Calculated properties

Crystal	Symmetry	Case	Theory	Remark	Binding energy E_b between the vacancy and the S interstitial (zero-point vibrations omitted, positive if binding is favourable) [eV]	Trapping energy of interstitial sulfur at the vacancy (positive if trapping is favourable, including r2SCAN zero-point energy) [eV]
MoN	Pnma	S trapped at a vacancy of Mo, S next to 5 Mo and 4 N, host N displaced off the lattice sites	RPBE on rescaled r2SCAN geometries	not checked against measurements; the small cell strains the interstitial, raising its energy	1.25	1.26